{"compound": "(11-1)-oriented Ca₅Ge₂N₆ surface", "space_group": "C2/c", "method": "r²SCAN", "surface energy per unit area [J/m2]": 1.06}
{"compound": "GaGeO₃", "space_group": "P-31m", "method": "Boltzmann equation in r2SCAN", "fractional contribution of intermode tunnelling to κph at T = 300 K from the phonon Boltzmann equation in r2SCAN [%]": 1.58, "ratio of largest to smallest principal lattice thermal conductivity at 300 K from the phonon Boltzmann equation at the r²SCAN level": 1.49, "smallest eigenvalue of the κL tensor at 300 K (r2SCAN-BTE) [W/(m·K)]": 20.09, "r2SCAN average phonon linewidth-to-frequency ratio at 300 K [%]": 1.3, "r2SCAN direction-averaged lattice thermal conductivity κL at 300 K [W/(m·K)]": 26.68}
{"compound": "Y4N3", "space_group": "R-3m", "method": "vdW-DF3-opt2", "density [g/cm³]": 5.53, "energy relative to the most stable decomposition products [meV/atom]": 7, "DOS at the Fermi level [per eV per atom]": 0.21}
{"compound": "Sc₃AsTe₃", "space_group": "P2₁/m", "method": "Boltzmann equation in r2SCAN", "fractional contribution of intermode tunnelling to κph at T = 300 K from the phonon Boltzmann equation in r2SCAN [%]": 3.08, "r2SCAN average phonon linewidth-to-frequency ratio at 300 K [%]": 1.2}
{"compound": "KZnAs", "space_group": "P63/mmc", "method": "r²SCAN", "incompressibility [GPa]": 36}
{"compound": "In₂SnSe", "space_group": "I-42d", "method": "r2SCAN+rVV10", "phonon mean-free-path at a normalised accumulated thermal conductivity of 0.5 at 300 K (Peierls–Boltzmann equation, r²SCAN) [nm]": 98.5, "Γ_4ph/Γ_total of heat-carrying phonons at 300 K (r2SCAN, BTE) [%]": 20.2}
{"compound": "LaZnGeH", "space_group": "P3m1", "method": "r2SCAN+rVV10", "density [g/cm³]": 6.68, "energy relative to the most stable decomposition products [meV/atom]": -87, "cohesive energy [eV per atom]": 3.87}
{"compound": "ordered InAs₀.₅P₀.₅", "space_group": "P-4m2", "method": "r²SCAN", "computed band gap Eg [eV]": 0.51}
{"compound": "alpha-BaAl₂Ge₂", "method": "r2SCAN+rVV10, from the Fermi surface", "mean plasma energy ħω_p [eV]": 0.86}
{"compound": "Sr2Pd3As3", "space_group": "Immm", "method": "r²SCAN", "modulus of elasticity in shear [GPa]": 37, "E-modulus [GPa]": 97}
{"compound": "Pd₅AlSb", "space_group": "Pnma", "method": "Meep, on r2SCAN", "ER of the wire-grid polarizer (WGP) at 365 nm [dB]": 21.8, "transmission of the wire grid at 365 nm [%]": 65}
{"compound": "CaWO4", "space_group": "I41/a", "method": "r2SCAN, harmonic", "lowest Γ-point optical phonon frequency (r2SCAN, negative if imaginary) [1/cm]": 85, "r2SCAN frequency of the highest-lying Γ phonon before the LO-TO correction [1/cm]": 925, "lowest cell-doubling phonon frequency (r2SCAN, negative if imaginary) [1/cm]": 55, "largest imaginary phonon frequency (r2SCAN, given as negative, 0 if none) [1/cm]": 0, "maximum phonon energy ħω_max (r²SCAN) [1/cm]": 931, "mean phonon wavenumber at the r²SCAN level [1/cm]": 375, "measured": "highest zone-centre phonon = 912 cm⁻¹ (scheelite, single crystal, Raman, Ag mode)"}
{"compound": "LaRuSi", "space_group": "P4/nmm", "method": "linear response in r2SCAN", "r2SCAN electron-phonon coupling strength": 0.51}
{"compound": "ScW₂Al₄", "space_group": "I4/mmm", "method": "GGA-PBEsol", "volume [Å³/atom]": 16.3}
{"compound": "hafnium monochloride", "space_group": "R-3m", "method": "r2SCAN+D4", "total magnetic moment per atom [Bohr magnetons per atom]": 0.00}
{"compound": "Mn₂InCr₃Se₈", "space_group": "R-3m", "method": "r²SCAN", "E_f [eV per atom]": -0.85}
{"compound": "NiGaSn", "space_group": "F-43m", "method": "r2SCAN, from the optical spectrum", "Drude plasma frequency [eV]": 7.33}
{"compound": "Ni₉SiSb₂", "space_group": "R-3m", "method": "r²SCAN", "modulus of elasticity in shear [GPa]": 76, "E-modulus [GPa]": 203}
{"compound": "Pr2Ga2Ge", "space_group": "Cmcm", "system": "(010) surface", "method": "r²SCAN", "surface energy per unit area [J/m2]": 0.71}
{"compound": "ScNb₂O₆", "space_group": "P2₁/c", "method": "r2SCAN0", "total magnetic moment per atom [Bohr magnetons per atom]": 0.11}
{"compound": "rock-salt lanthanum monoselenide", "space_group": "Fm-3m", "method": "GGA-PBEsol", "E_f [eV per atom]": -2.03, "measured": "formation enthalpy = -398.5 kJ/mol (298.15 K, derived from measured atomisation enthalpy, Knudsen effusion mass spectrometry)"}
{"compound": "CuSbS", "space_group": "Pnma", "method": "r²SCAN", "volume [Å³/atom]": 22.5}
{"compound": "ScZrAs2", "space_group": "I41/amd", "method": "phonons alone in r2SCAN, at 300 K", "electron MFP at 300 K (r²SCAN, incl. SOC correction if any) [nm]": 6.1, "ρph(300 K) [uOhm cm]": 27.55}
{"compound": "In2Te2S", "space_group": "Cc", "method": "r²SCAN", "modulus of elasticity in shear [GPa]": 12, "E-modulus [GPa]": 29}